{"compound": "vapor-phase oxidative addition (OA) step PtCl2(CO) + CH3OH → PtH(CH3O)Cl2(CO)", "method": "ωB97X-D3(BJ)", "Hirshfeld charge on the Pt in the product [e]": 0.54}